{"compound": "Co-Fe-Mg compound Co2FeMg", "space_group": "Fm-3m, cubic", "method": "DFT-PBE", "magnetization M [μB per atom]": 1.20}
{"compound": "V3BiSb (vanadium bismuth antimonide)", "space_group": "R-3m, rhombohedral", "system": "biaxially strained by +0.5% in the (0001) plane", "method": "DFT-PBEsol", "DOS near E_F (about ±0.2 eV) [states/eV per atom]": 1.129, "strain energy E_s [meV atom⁻¹]": 0.633, "avg. in-plane stress (+ = tension) [GPa]": 1.000}
{"compound": "ferruccite (sodium fluoroborate)", "space_group": "Cmcm, orthorhombic", "system": "biaxially strained by -1% in the (001) plane", "method": "DFT-PBE", "min. optical phonon freq. at Γ (imag. as negative) [1/cm]": 47.29, "ε_∞ (isotropic average)": 1.758, "long-wavelength index of refraction (isotropic average)": 1.326, "experiment": "unstrained NaBF4 (Cmcm): refractive index 1.307 (at 589 nm, greatest principal value)"}
{"compound": "ScInAlN3 (scandium indium aluminum nitride)", "space_group": "C2/m, monoclinic", "method": "WC", "remark": "doubtful", "direction-averaged hole mass m_h (harmonic mean) [m0]": 0.595}